Simulation summary

At the GGA-PBE level, CdMnS2 (space group Cm) shows an electron effective mass of 0.09 mₑ.
At the MACE-MPA-0+D3(BJ) (machine-learned potential) level, In₄Sb₃P (space group P4̄3m, No. 215) shows an incompressibility of 48 GPa.
At the GGA-PBE level, PtNiSi₂ (space group Pmn2₁, No. 31) (under biaxial strain of +1.6% in the (100) plane, other dimensions fixed) shows a mean NN distance of 2.386 angstrom, a shortest bond length from Ni to its first coordination sphere of 2.391 angstrom and a distance from Ni to its farthest first-shell neighbor of 2.879 angstrom.
According to GGA-PBE, rock-salt BaS (space group Fm-3m) (+2% uniaxial strain along [001], other dimensions held) has an ε(0) of 16.1. In the lab, unstrained BaS (Fm-3m) shows a static permittivity of 11.3.